DFT results

r2SCAN meta-GGA gives Al at the Σ3 (112) symmetric tilt boundary with a [1-10] tilt axis in fcc rhodium (substituting for Rh, 2.83 solute atoms per nm²) a min. Al-Rh interatomic distance, d_min of 2.57 angstrom, a net Bader charge of the Al solute atom of 2.12 e and a segregation-induced normal expansion of the grain boundary, relative to the undecorated boundary of -0.02 angstrom.